DFT results

We ran r²SCAN on GaLaSe2 in P21, #4 (under biaxial strain of +3% in the (001) plane, other dimensions fixed) and found that its E_strain is 18.14 meV atom⁻¹ and its mean in-plane stress σ∥ (positive = tensile) is 3.561 GPa.
We ran RPA@r2SCAN on lithium indium ditelluride in P-3m1, #164 and found that its formation energy per atom is -0.7 eV atom⁻¹.
We ran SevenNet-0 (machine-learned potential) on Rb2FCl in R-3m, #166 and found that its V/N is 30 Å³/atom.
When Ga4In3P7 in R3m, #160 is calculated with HSE, the calculated minimum direct energy gap is 1.639 eV.